Compound, Symmetry, Functional, Theoretical band gap [eV]
tetragonal Cu4Lu, "I4/m, #87", DFT (r2SCAN), 0.00